Simulation summary

Within GGA-PBEsol, chalcopyrite zinc silicon diarsenide in I-42d, tetragonal ((100) biaxial strain, ε = -2%) (remark: doubtful) is found to have a mean in-plane stress, positive in tension of -2.705 GPa. Within revPBE, AlBNP in Cm, monoclinic (uniaxial strain ε = +1% along [001]) is found to have a volume of 12 Å³ per atom.